First-principles data

Task: estimate the PBE result for monoclinic MgO8Zn7 (space group Pm, No. 6) (-1.6% biaxial strain in the (010) plane).
Answer: electron effective mass 0.18 electron masses

Q: What does PBEsol give for monoclinic Na2Sb2Se3Te (space group Pm, No. 6) (-3% biaxial strain in the (001) plane)?
A: The volume is 25.8 Å³ per atom.